| compound | space group | case | theory | strain normal to the (001) plane [%] |
|---|---|---|---|---|
| tetragonal Nb₄N₃ | - | -1.6% (001) biaxial strain | DFT-LDA | 0.703 |
| ordered Sn₀.₅Ge₁.₅Pb | I4̄m2 | -0.75% (001) biaxial strain | DFT (PBE) | 0.786 |
| Ca₃Cu₂O₄Cl₂ | I4/mmm | +1% (001) biaxial strain | DFT (PBE) | -1.581 |
| SrCu₂O₂ | I4₁/amd | -1.6% (001) biaxial strain | DFT (PBE) | 1.168 |
| ZrWTe8 | P422 | +2.4% biaxial strain in the (001) plane | DFT (PBEsol) | -0.863 |
| MnFeCo₃Ni₃ | P4̄m2 | -1% (001) biaxial strain | DFT (r2SCAN) | 1.111 |
| MoCoNiSi₆ | I4mm | +3% (001) biaxial strain | DFT (PBE) | -2.741 |
| Ni₂PCl | P4̄m2 | +1% (001) biaxial strain | DFT (PBE) | -0.673 |
| SmRuSi | P4/nmm | +1.6% (001) biaxial strain | DFT (PBEsol) | -1.385 |
| CuO | P4₂/mmc | -1.5% (001) biaxial strain | DFT (PBE) | 1.109 |
| Na2TaNbO6 | P4/m | +1% biaxial strain in the (001) plane | DFT (PBE) | -0.270 |
| TaMoCuAl₅ | P4/mmm | -3% (001) biaxial strain | DFT (r2SCAN) | 1.375 |
| MgNd | P4/mmm | -2% biaxial strain in the (001) plane | DFT (PBEsol) | 4.479 |
| CeAgCuGe2 | I-4m2 | +0.5% biaxial strain in the (001) plane | DFT (PBE) | -0.485 |
| TiMo₃Co₈ | P4̄m2 | +1% (001) biaxial strain | DFT (PBEsol) | -0.898 |
| ReMoO6 | P4/mmm | +1% biaxial strain in the (001) plane | DFT (PBEsol) | -0.161 |